First-principles data

[RPBE//r2SCAN+rVV10] α-cristobalite SiO2(101) with 4.9 single silanols per nm², reaction O-SiMe2(NMe2)* + iPrOH → O-SiMe2(OiPr)* + HNMe2 (co-reactant's ligand exchange; following O-H* + SiMe2(NMe2)2 → O-SiMe2(NMe2)* + HNMe2; the grafted Si is bonded to one O of the surface), 1.63 nm² cell (remark: r2SCAN+rVV10 missed its lab check on barriers; a higher saddle may lie on the way): activation barrier relative to the adsorbed state = 1.67 eV, transition-state energy relative to the separated reactants = 1.48 eV, energy barrier of the reverse surface reaction, from adsorbed products = 1.76 eV
[HSE06-D3(BJ)//r2SCAN+rVV10] Si(001)-2x1:H, reaction AsH3(g) + H* → AsH2* + H2(g) (exchange with a surface group; the two bonds swap partners) at a surface Ge atom next to Ge, cell cross-section 2.36 nm² parallel to the surface (remark: not checked against measurements): activation barrier relative to the adsorbed state = 1.96 eV, transition-state energy relative to the separated reactants = 1.66 eV, energy barrier of the reverse surface reaction, from adsorbed products = 2.30 eV, Ea,overall incl. desorption (largest energy increase from any state to a later one) = 1.96 eV
[HSE06-D3(BJ)//r2SCAN+rVV10 with a ωB97M-V cluster correction] Si(100)-(2×1), with one F on each dimer atom, etch step (*Si)CF3 → *SiF + CF2(g) (CF2 leaving; once the site has reacted with 2 F2; C in place of the reacting Si atom), 1.18 nm² cell (remark: r2SCAN+rVV10 missed its lab check on barriers; a lower path may exist; other bonds change too; the saddle covers only part of the step): activation energy = 1.49 eV, effective activation energy Ea,eff (largest rise from any state to any subsequent state, desorption included) = 1.58 eV
[HSE06-D3(BJ)//r2SCAN+rVV10 with a ωB97M-V cluster correction] β-Si3N4(0001) slab capped with 6.0 NH2/nm² and 6.0 NH/nm², etch step (*N)2(*NH)HfF + H2O(g) → (*N)2HfF(OH)···*NH2 (H2O adding across the Hf-N back bond (to *NH); Hf in place of the reacting Si atom; the site also has a dative bond to *NH), computational cell spanning 1.50 nm² in the surface plane (remark: r2SCAN+rVV10 missed its lab check on barriers): activation barrier relative to the adsorbed reactants = 0.59 eV, transition-state energy relative to the separated reactants = -0.15 eV, Ea,rev = 0.90 eV
[RPBE//r2SCAN+rVV10] Mo(110) with 3.6×10¹⁴ Br/cm² on its terrace, etch step *MoBr + *Br → MoBr2(g) (the Mo is an adatom, and takes Br from the terrace), simulation cell with a 1.12 nm² cross-section parallel to the surface (remark: not checked against measurements): activation energy = 0.10 eV, transition-state energy relative to the adsorbed products = 0.32 eV
[r2SCAN+rVV10] adsorbate-free Ge(100) with p(2×2) dimer buckling, reaction SiHCl3 → SiHCl2* + Cl*, cell footprint 1.28 nm² (remark: this method missed its lab check on barriers; a lower path may exist): activation energy from the adsorbed state = 0.44 eV, transition-state energy relative to the separated reactants = -0.05 eV
[rev-vdW-DF2//r2SCAN+rVV10] amorphous Al2O3 with 7.2 OH per nm², reaction SnCl4 → SnCl3* + Cl*, 1.11 nm² cell (remark: r2SCAN+rVV10 missed its lab check on barriers; one patch of a glass that a learned potential made; other bonds change too; the slab has a lower form): activation energy from the adsorbed state = 0.49 eV, transition-state energy relative to the separated reactants = -0.75 eV